Within binary-encounter-Bethe (BEB) theory on Hartree-Fock orbitals with an ωB97M-V threshold, gaseous CdBr (name: cadmium monobromide) (remark: not checked against measurements) is found to have a total electron-impact ionization cross section at 70 eV of 8.65 Å², a total electron-impact ionization cross section at 100 eV of 8.19 Å², a total electron-impact ionization cross section at 200 eV of 6.42 Å², a total electron-impact ionization cross section at 500 eV of 3.82 Å² and a total electron-impact ionization cross section at 1000 eV of 2.34 Å².
Within binary-encounter-Bethe (BEB) theory on Hartree-Fock orbitals with an ωB97M-V threshold, gaseous ZnMePh (name: methyl(phenyl)zinc) (remark: not checked against measurements) is found to have a total electron-impact ionization cross section at 70 eV of 18.4 Å², a total electron-impact ionization cross section at 100 eV of 18.0 Å², a total electron-impact ionization cross section at 200 eV of 14.5 Å², a total electron-impact ionization cross section at 500 eV of 8.78 Å² and a total electron-impact ionization cross section at 1000 eV of 5.44 Å².
gaseous Te(vinyl)Cl (name: chloro(vinyl)tellurium) was studied in binary-encounter-Bethe (BEB) theory on Hartree-Fock orbitals with an ωB97M-V threshold (remark: not checked against measurements), where its total electron-impact ionization cross section at 70 eV equals 12.8 Å², its total electron-impact ionization cross section at 100 eV equals 12.1 Å², its total electron-impact ionization cross section at 200 eV equals 9.13 Å², its total electron-impact ionization cross section at 500 eV equals 5.17 Å² and its total electron-impact ionization cross section at 1000 eV equals 3.08 Å².
gaseous Ir(CO)2(NO) (name: dicarbonyl(nitrosyl)iridium) was studied in binary-encounter-Bethe (BEB) theory on Hartree-Fock orbitals with an ωB97M-V threshold (remark: not checked against measurements; Hartree-Fock's electronic state may differ from DFT's), where its total electron-impact ionization cross section at 70 eV equals 13.0 Å², its total electron-impact ionization cross section at 100 eV equals 13.2 Å², its total electron-impact ionization cross section at 200 eV equals 11.2 Å², its total electron-impact ionization cross section at 500 eV equals 6.98 Å² and its total electron-impact ionization cross section at 1000 eV equals 4.34 Å².
gaseous CdCl (name: cadmium monochloride) was studied in binary-encounter-Bethe (BEB) theory on Hartree-Fock orbitals with an ωB97M-V threshold (remark: not checked against measurements), where its total electron-impact ionization cross section at 70 eV equals 7.74 Å², its total electron-impact ionization cross section at 100 eV equals 7.46 Å², its total electron-impact ionization cross section at 200 eV equals 5.99 Å², its total electron-impact ionization cross section at 500 eV equals 3.62 Å² and its total electron-impact ionization cross section at 1000 eV equals 2.24 Å².
Within binary-encounter-Bethe (BEB) theory on Hartree-Fock orbitals with an ωB97M-V threshold, gaseous CoCl2(PH3) (name: dichloro(phosphine)cobalt) (remark: not checked against measurements; Hartree-Fock's electronic state may differ from DFT's) is found to have a total electron-impact ionization cross section at 70 eV of 13.3 Å², a total electron-impact ionization cross section at 100 eV of 12.9 Å², a total electron-impact ionization cross section at 200 eV of 10.3 Å², a total electron-impact ionization cross section at 500 eV of 6.18 Å² and a total electron-impact ionization cross section at 1000 eV of 3.80 Å².
gaseous SnMe3(acac) (name: (acetylacetonato)trimethyltin) was studied in binary-encounter-Bethe (BEB) theory on Hartree-Fock orbitals with an ωB97M-V threshold (remark: not checked against measurements), where its total electron-impact ionization cross section at 70 eV equals 26.2 Å², its total electron-impact ionization cross section at 100 eV equals 25.7 Å², its total electron-impact ionization cross section at 200 eV equals 20.6 Å², its total electron-impact ionization cross section at 500 eV equals 12.1 Å² and its total electron-impact ionization cross section at 1000 eV equals 7.36 Å².
Within binary-encounter-Bethe (BEB) theory on Hartree-Fock orbitals with an ωB97M-V threshold, gaseous SnCl(OEt) (name: chloro(ethoxo)tin) (remark: not checked against measurements) is found to have a total electron-impact ionization cross section at 70 eV of 13.7 Å², a total electron-impact ionization cross section at 100 eV of 13.2 Å², a total electron-impact ionization cross section at 200 eV of 10.4 Å², a total electron-impact ionization cross section at 500 eV of 6.02 Å² and a total electron-impact ionization cross section at 1000 eV of 3.63 Å².
gaseous SiF2(OH) (name: difluoro(hydroxo)silicon) was studied in binary-encounter-Bethe (BEB) theory on Hartree-Fock orbitals with an ωB97M-V threshold (remark: not checked against measurements), where its total electron-impact ionization cross section at 70 eV equals 5.55 Å², its total electron-impact ionization cross section at 100 eV equals 5.85 Å², its total electron-impact ionization cross section at 200 eV equals 5.22 Å², its total electron-impact ionization cross section at 500 eV equals 3.37 Å² and its total electron-impact ionization cross section at 1000 eV equals 2.13 Å².
Within binary-encounter-Bethe (BEB) theory on Hartree-Fock orbitals with an ωB97M-V threshold, gaseous MoOF (name: fluorooxomolybdenum) (remark: not checked against measurements; Hartree-Fock's electronic state may differ from DFT's) is found to have a total electron-impact ionization cross section at 70 eV of 6.30 Å², a total electron-impact ionization cross section at 100 eV of 6.47 Å², a total electron-impact ionization cross section at 200 eV of 5.62 Å², a total electron-impact ionization cross section at 500 eV of 3.56 Å² and a total electron-impact ionization cross section at 1000 eV of 2.23 Å².
Within binary-encounter-Bethe (BEB) theory on Hartree-Fock orbitals with an ωB97M-V threshold, gaseous GeCl2(NCMe) (name: (acetonitrile)dichlorogermanium) (remark: not checked against measurements) is found to have a total electron-impact ionization cross section at 70 eV of 15.9 Å², a total electron-impact ionization cross section at 100 eV of 15.2 Å², a total electron-impact ionization cross section at 200 eV of 11.8 Å², a total electron-impact ionization cross section at 500 eV of 6.77 Å² and a total electron-impact ionization cross section at 1000 eV of 4.07 Å².
gaseous GeCl2(thf) (name: dichloro(tetrahydrofuran)germanium) was studied in binary-encounter-Bethe (BEB) theory on Hartree-Fock orbitals with an ωB97M-V threshold (remark: not checked against measurements), where its total electron-impact ionization cross section at 70 eV equals 20.4 Å², its total electron-impact ionization cross section at 100 eV equals 19.8 Å², its total electron-impact ionization cross section at 200 eV equals 15.6 Å², its total electron-impact ionization cross section at 500 eV equals 9.09 Å² and its total electron-impact ionization cross section at 1000 eV equals 5.49 Å².
gaseous TeOF (name: fluorooxotellurium) was studied in binary-encounter-Bethe (BEB) theory on Hartree-Fock orbitals with an ωB97M-V threshold (remark: not checked against measurements), where its total electron-impact ionization cross section at 70 eV equals 6.07 Å², its total electron-impact ionization cross section at 100 eV equals 6.09 Å², its total electron-impact ionization cross section at 200 eV equals 5.09 Å², its total electron-impact ionization cross section at 500 eV equals 3.13 Å² and its total electron-impact ionization cross section at 1000 eV equals 1.93 Å².
Within binary-encounter-Bethe (BEB) theory on Hartree-Fock orbitals with an ωB97M-V threshold, gaseous AlH2(tBu) (name: (tert-butyl)dihydridoaluminium) (remark: not checked against measurements) is found to have a total electron-impact ionization cross section at 70 eV of 14.7 Å², a total electron-impact ionization cross section at 100 eV of 14.1 Å², a total electron-impact ionization cross section at 200 eV of 10.9 Å², a total electron-impact ionization cross section at 500 eV of 6.23 Å² and a total electron-impact ionization cross section at 1000 eV of 3.74 Å².
gaseous SbFBr (name: bromofluoroantimony) was studied in binary-encounter-Bethe (BEB) theory on Hartree-Fock orbitals with an ωB97M-V threshold (remark: not checked against measurements), where its total electron-impact ionization cross section at 70 eV equals 8.77 Å², its total electron-impact ionization cross section at 100 eV equals 8.35 Å², its total electron-impact ionization cross section at 200 eV equals 6.47 Å², its total electron-impact ionization cross section at 500 eV equals 3.75 Å² and its total electron-impact ionization cross section at 1000 eV equals 2.26 Å².
gaseous SiCpF3 (name: (cyclopentadienyl)trifluorosilane) was studied in binary-encounter-Bethe (BEB) theory on Hartree-Fock orbitals with an ωB97M-V threshold (remark: not checked against measurements), where its total electron-impact ionization cross section at 70 eV equals 14.4 Å², its total electron-impact ionization cross section at 100 eV equals 14.6 Å², its total electron-impact ionization cross section at 200 eV equals 12.3 Å², its total electron-impact ionization cross section at 500 eV equals 7.63 Å² and its total electron-impact ionization cross section at 1000 eV equals 4.73 Å².
Within binary-encounter-Bethe (BEB) theory on Hartree-Fock orbitals with an ωB97M-V threshold, gaseous SbMe3 (name: trimethylantimony) (remark: not checked against measurements) is found to have a total electron-impact ionization cross section at 70 eV of 13.7 Å², a total electron-impact ionization cross section at 100 eV of 13.0 Å², a total electron-impact ionization cross section at 200 eV of 9.88 Å², a total electron-impact ionization cross section at 500 eV of 5.61 Å² and a total electron-impact ionization cross section at 1000 eV of 3.35 Å².
gaseous Zn(OSiH3) (name: (siloxo)zinc) was studied in binary-encounter-Bethe (BEB) theory on Hartree-Fock orbitals with an ωB97M-V threshold (remark: not checked against measurements), where its total electron-impact ionization cross section at 70 eV equals 8.21 Å², its total electron-impact ionization cross section at 100 eV equals 8.08 Å², its total electron-impact ionization cross section at 200 eV equals 6.68 Å², its total electron-impact ionization cross section at 500 eV equals 4.21 Å² and its total electron-impact ionization cross section at 1000 eV equals 2.66 Å².
Within binary-encounter-Bethe (BEB) theory on Hartree-Fock orbitals with an ωB97M-V threshold, gaseous BBrI2 (name: bromodiiodoborane) (remark: not checked against measurements) is found to have a total electron-impact ionization cross section at 70 eV of 15.4 Å², a total electron-impact ionization cross section at 100 eV of 14.1 Å², a total electron-impact ionization cross section at 200 eV of 10.4 Å², a total electron-impact ionization cross section at 500 eV of 5.71 Å² and a total electron-impact ionization cross section at 1000 eV of 3.37 Å².
Within binary-encounter-Bethe (BEB) theory on Hartree-Fock orbitals with an ωB97M-V threshold, gaseous CuCp(OH) (name: (cyclopentadienyl)(hydroxo)copper) (remark: not checked against measurements; Hartree-Fock's electronic state may differ from DFT's) is found to have a total electron-impact ionization cross section at 70 eV of 14.2 Å², a total electron-impact ionization cross section at 100 eV of 14.3 Å², a total electron-impact ionization cross section at 200 eV of 12.0 Å², a total electron-impact ionization cross section at 500 eV of 7.53 Å² and a total electron-impact ionization cross section at 1000 eV of 4.72 Å².
Within binary-encounter-Bethe (BEB) theory on Hartree-Fock orbitals with an ωB97M-V threshold, gaseous TiFCl (name: chlorofluorotitanium) (remark: not checked against measurements; Hartree-Fock's electronic state may differ from DFT's) is found to have a total electron-impact ionization cross section at 70 eV of 7.39 Å², a total electron-impact ionization cross section at 100 eV of 7.37 Å², a total electron-impact ionization cross section at 200 eV of 6.13 Å², a total electron-impact ionization cross section at 500 eV of 3.77 Å² and a total electron-impact ionization cross section at 1000 eV of 2.33 Å².
gaseous AuBr (name: gold monobromide) was studied in binary-encounter-Bethe (BEB) theory on Hartree-Fock orbitals with an ωB97M-V threshold (remark: not checked against measurements; its ionization threshold is unsure; Hartree-Fock's electronic state may differ from DFT's), where its total electron-impact ionization cross section at 70 eV equals 10.3 Å², its total electron-impact ionization cross section at 100 eV equals 9.84 Å², its total electron-impact ionization cross section at 200 eV equals 7.76 Å², its total electron-impact ionization cross section at 500 eV equals 4.57 Å² and its total electron-impact ionization cross section at 1000 eV equals 2.78 Å².
gaseous Te(CF3)Cl (name: chloro(trifluoromethyl)tellurium) was studied in binary-encounter-Bethe (BEB) theory on Hartree-Fock orbitals with an ωB97M-V threshold (remark: not checked against measurements), where its total electron-impact ionization cross section at 70 eV equals 11.1 Å², its total electron-impact ionization cross section at 100 eV equals 11.1 Å², its total electron-impact ionization cross section at 200 eV equals 9.19 Å², its total electron-impact ionization cross section at 500 eV equals 5.65 Å² and its total electron-impact ionization cross section at 1000 eV equals 3.50 Å².
Within binary-encounter-Bethe (BEB) theory on Hartree-Fock orbitals with an ωB97M-V threshold, gaseous BCl3(py) (name: trichloro(pyridine)boron) (remark: not checked against measurements) is found to have a total electron-impact ionization cross section at 70 eV of 22.3 Å², a total electron-impact ionization cross section at 100 eV of 21.7 Å², a total electron-impact ionization cross section at 200 eV of 17.1 Å², a total electron-impact ionization cross section at 500 eV of 9.98 Å² and a total electron-impact ionization cross section at 1000 eV of 6.04 Å².